Calculated properties

When B substituting for C (site 3 of 3) in Zr8C4O (P-4m2) (1 in 8) is calculated with TM, the electronic DOS in a window of about ±0.4 eV centered on the Fermi energy is 0.536 states/eV per atom.

We ran PBEsol+U on the (100) surface of Ba2CoB2O6 (C2/m) (12.5 Å film) (remark: not the ground state) and found that its net magnetization is 0.27 Bohr magnetons per atom.